ZrSiO4 in I41/amd, As migration by the interstitial mechanism, path: the lowest for long-range travel along one line, charge +3 | r²SCAN (remark: a rival form or path lies close; not checked against measurements) | lowest principal value of the elastic dipole difference, saddle point minus orientation-averaged ground state (positive = expansive): -4.8 eV | middle principal value of the elastic dipole difference between the transition state and the orientational average of the ground state, positive for expansion: -1.2 eV | largest eigenvalue of ΔPij = Pij(saddle) − ⟨Pij(ground state)⟩ averaged over orientations (positive for lattice expansion): 5.3 eV